Simulation summary

When a GaB2N3(100) slab in Imm2, orthorhombic (4.1 Å film) is calculated with r²SCAN, the surface energy per unit area is 2.0 J m-2.
When GaInPSb in P3m1, trigonal is calculated with GGA-PBE, the cell length a is 4.273 Å, the length of lattice vector c is 7.169 Å, the ρ_calc is 4.941 g/cc, the mean nearest-neighbor separation is 2.594 Å and the minimum atomic pair distance r_min is 2.551 Å.
We ran LDA on an AlCuCo(110) slab in F-43m, cubic (3.9 Å film) (remark: doubtful: it includes the strain energy of another functional's geometry) and found that its surface energy per unit area is 1.6 J m-2.
When a neutral Si monovacancy (site 14 of 15) in GeSi15 in Cm, monoclinic (48-atom cell) is calculated with HSE06, the largest local magnetic moment (spin contribution) is 0.215 μB.